{"formula": "Cs2UO2Se2", "sg": "C2/m", "xc": "r2SCAN+rVV10 shifted to the HSE06 gap", "refractive index at 589 nm in a direction 19° from the a axis": 2.02, "n (λ = 589 nm, E at 11° to c)": 2.34, "b-axis refractive index at 589 nm": 2.78}
{"formula": "Ba3Sn2P4", "sg": "P21/c", "xc": "r2SCAN+rVV10 shifted to the HSE06 gap", "refractive index at 589 nm in a direction 53° from the a axis": 3.59, "b-axis refractive index at 589 nm": 3.87, "n (λ = 589 nm, E at 31° to c)": 3.93}
{"formula": "ordered K1.5Li0.5CeS3", "sg": "C2/m", "xc": "r2SCAN+rVV10 shifted to the HSE06 gap", "refractive index n for 589 nm light polarised normal to (001)": 2.29, "b-axis refractive index at 589 nm": 2.62, "refractive index at 589 nm for light polarized along a": 2.63}
{"formula": "LiAcOBr2", "sg": "P4/nmm", "xc": "r2SCAN shifted to the HSE06 gap", "n_⊥c (λ = 589 nm)": 1.94, "refractive index along the c axis at 589 nm": 1.91}
{"formula": "LiCaPuCl6", "sg": "P-31c", "xc": "r2SCAN+rVV10 shifted to the HSE06 gap", "n_⊥c (λ = 589 nm)": 1.72, "refractive index along the c axis at 589 nm": 1.70}
{"formula": "Li2MnUSe4", "sg": "P2/m", "xc": "r2SCAN shifted to the HSE06 gap", "n (λ = 589 nm, E at 35° to c)": 2.70, "refractive index at 589 nm in a direction 16° from the a axis": 3.26, "b-axis refractive index at 589 nm": 3.35}
{"formula": "Rb2KNpSe4", "sg": "P2/m", "xc": "r2SCAN+rVV10 shifted to the HSE06 gap", "b-axis refractive index at 589 nm": 2.20, "refractive index at 589 nm in a direction 52° from the a axis": 2.18, "n (λ = 589 nm, E at 34° to c)": 2.55}
{"formula": "Cs2KSc3F12", "sg": "R-3m", "xc": "r2SCAN shifted to the HSE06 gap", "n_⊥c (λ = 589 nm)": 1.44, "refractive index along the c axis at 589 nm": 1.48}